unmodified RuO2 (110) surface, ordered monolayer of the carboxylic acid C19H38O2 (R-COOH → RCOO* + H*, R = octadecyl, H* on a surface anion), 3.4 molecules per nm², 2 per cell / rev-vdW-DF2 (remark: this kind of calculation missed its lab check; r2SCAN+rVV10's magnetism here may be an artefact; such tilts were far too large; without spin, though the layer may be magnetic) / average angle between the molecular tails and the surface normal 53.5 °
bare ZrN(100), ordered monolayer of the amine C6H7N (R-NH2 → RNH2*, R = phenyl), 3.82 molecules per nm², 2 per cell / rev-vdW-DF2 (remark: this kind of calculation missed its lab check; such tilts were far too large) / average angle between the molecular tails and the surface normal 54.5 °
bare Ir(111), ordered monolayer of the phosphonic acid C6H6F9O3P (R-PO(OH)2 → RPO3H* + ½ H2, R = 1H,1H,2H,2H-perfluorohexyl), 3.14 molecules per nm², 2 per cell / rev-vdW-DF2 (remark: this kind of calculation missed its lab check; such tilts were far too large) / average angle between the molecular tails and the surface normal 51 °
bare MgO(100), ordered monolayer of the alcohol C12H26O (R-OH → RO* + H*, R = dodecyl, H* on a surface anion), 4.55 molecules per nm², 2 per cell / rev-vdW-DF2 (remark: this kind of calculation missed its lab check; such tilts were far too large; protons moved, so the layer isn't quite the equation's product) / average angle between the molecular tails and the surface normal 39 °